First-principles data

1. Mg-Zn-Sn compound Mg₄ZnSn₃ (space group #123): HISS theoretical bandgap 0.00 eV
2. AgHg₂InSe₄ (silver mercury indium selenide) (space group #40): DFT-PBEsol theoretical bandgap 0.00 eV